DFT results

crystal & space group & case & method & remark & electron effective mass m* [mₑ] \\
\hline
Rb$_{2}$MnBr$_{4}$ & Fmmm & - & r²SCAN & doubtful & 4.39 \\
CuCN & P6mm & - & LDA & - & 0.52 \\
ordered GaTe$_{0.5}$S$_{0.5}$ & R3m & - & r2SCAN+D3(BJ) & - & 0.20 \\
Al$_{3}$BAs$_{4}$ & R3m & - & r²SCAN & - & 0.12 \\
NbF$_{5}$ & P4/n & - & rev-vdW-DF2 & - & 3.24 \\
Mg$_{3}$Zn$_{3}$SeTe$_{5}$ & P3m1 & - & PBEsol & - & 0.19 \\
AlAsSiS & P3m1 & +1% biaxial strain in the (0001) plane & rev-vdW-DF2 & - & 0.50 \\
ordered Ta$_{1.5}$Nb$_{0.5}$O$_{5}$ & Cm & under biaxial strain of -0.8% in the (001) plane & vdW-DF-cx & doubtful & 0.48 \\
BaHfNb$_{2}$O$_{8}$ & P$\bar{3}$m1 & - & r²SCAN & - & 0.99 \\
H$_{8}$N$_{2}$ClF & F$\bar{4}$3m & - & MS2 & - & 0.45 \\
orthorhombic Cu2 S2 Se2 Ti1 Zn1 & Fmm2 & - & BEEF-vdW & - & 1.20 \\
AgCd$_{2}$InSe$_{4}$ & I$\bar{4}$2m & - & AM05 & doubtful: the gap is so narrow that the bands may be inverted & 0.04 \\
C$_{6}$H$_{22}$Br$_{4}$N$_{2}$Sn & P$\bar{1}$ & external pressure of 3 GPa & r²SCAN & - & 1.08 \\
Ba$_{3}$ZnP$_{2}$O & P4/mmm & external pressure of 4.5 GPa & HLE17 & doubtful & 0.75 \\
ordered Mg$_{0.25}$Cd$_{0.25}$Hg$_{0.5}$Se & P$\bar{1}$ & under biaxial strain of -2.4% in the (010) plane & PBEsol & - & 0.39 \\
NbOBr$_{3}$ & Aem2 & using the VOBr$_{3}$ cell parameters & r2SCAN+D3(BJ) & - & 4.79 \\
C6H4BBrO2 & C2/c & -1.5% biaxial strain in the (001) plane & TASK & - & 2.33 \\
ordered Hf$_{0.25}$Ti$_{0.75}$O$_{2}$ & Immm & [100] axis strained uniaxially by -0.8% & GFN1-xTB (tight binding) & doubtful & 1.92 \\
Sr$_{2}$LaTaO$_{6}$ & R$\bar{3}$ & using the Ca$_{2}$LaTaO$_{6}$ cell parameters & mBJ & - & 1.35 \\
RbLaSe2 & R-3m & - & MS2 & - & 0.62 \\
LaScAl$_{2}$O$_{6}$ & Imm2 & under biaxial strain of -1.6% in the (001) plane & PBEsol & - & 1.64 \\
CdSiP$_{2}$ chalcopyrite & - & [110] axis strained uniaxially by -1.6% & PBEsol & - & 0.33 \\
SnSe & P21/m & - & HISS+SOC & - & 0.22 \\
Ga$_{2}$Al$_{4}$P$_{3}$As$_{3}$ & Pm & under biaxial strain of -1.5% in the (001) plane & LDA & - & 0.33 \\